Calculated properties

Crystal; Symmetry; Case; Functional; Strain-induced change in total energy [meV/atom]; Shear component of the stress tensor [GPa]
monoclinic zirconium titanium nickel silicide ZrTi2NiSi4; #6; +1.5% shear strain between [100] and [010]; PET-OMat-S (machine-learned potential); 0.604; 0.861
monoclinic tungsten titanium vanadium oxide WTiV2O8; #6; +3.6% shear strain between [010] and [001]; SevenNet-0 (machine-learned potential); 1.815; 1.592